r2SCAN+D4 gives ordered In0.2Al0.4Ga0.4Sb (No. 44) (remark: doubtful: it includes the strain energy of another functional's geometry) an energy of mixing from InAl4Sb5 and InGa4Sb5 in the Imm2 structure of 3.482 meV/atom. r2SCANh gives InAl3GaSb5 (Cm) (remark: doubtful: it includes the strain energy of another functional's geometry) an energy of mixing from InAl4Sb5 and InGa4Sb5 in the Imm2 structure of 0.909 meV/atom.